NaYMnBr6 (space group P-31c) | r2SCAN+U+rVV10 | mean electron mass 2.40 m_e
Bi₃V₁₆O₃₂ (space group #1) | r2SCAN+U | elastic constant (C11) 263 GPa | elastic constant (C12) 111 GPa | elastic constant (C13) 110 GPa | elastic constant (C22) 220 GPa | elastic constant (C23) 90.2 GPa | elastic constant (C33) 268 GPa